First-principles data

Compound, Symmetry, System, Functional, Remark, Spin-up minus spin-down electron count in the atom's Voronoi cell [electrons]
monoclinic HfO2, P21/c, "F on O's site next to La on Hf's site, charge +1, spin 1/2, on the O site with 3 Hf at a mean 2.08 Å, about C1 symmetry, nucleus: La with 6 O at 2.28 to 2.43 Å and 1 F at 2.32 Å, part of the defect, 2.35 Å from the atom with the most spin", r2SCAN on HSE06 geometries, -, 0.026
4H-SiC, #186, "Hg-for-Si substitution, 4H polytype, charge 0, spin 1, on the hexagonal site of Si, about Cs symmetry, nucleus: Si with 4 C at 1.86 to 1.89 Å, 3.8 Å from the atom with the most spin, mean of 2 alike", PBEsol on HSE06 geometries, -, 0.016
Si, -, "Au substitutional adjacent to Fe at an interstitial site, charge 0, spin 3/2, about Cs symmetry, nucleus: Au with 4 Si at 2.33 to 2.47 Å and 1 Fe at 2.56 Å, part of the defect, 2.56 Å from the atom with the most spin", DD-PBE0 on HSE06 geometries, -, 0.009
ordered Hf0.5Zr0.5O2, #7, "Rh-for-Hf substitution, polar orthorhombic phase, Hf and Zr in alternate (001) planes, charge -2, spin 1/2, about C1 symmetry, nucleus: Hf with 7 O at 2.07 to 2.24 Å, 3.55 Å from the atom with the most spin", PBEsol on HSE06 geometries, -, 0.001
GaAs, -, "Mg-for-Ga substitution adjacent to a vacancy on the As sublattice, charge +1, spin 1/2, about C3v symmetry, nucleus: Ga with 4 As at 2.47 to 2.49 Å, 3.82 Å from the atom with the most spin, mean of 3 alike", r2SCAN on HSE06 geometries, this charge is never the stable one; not fully relaxed, 0.006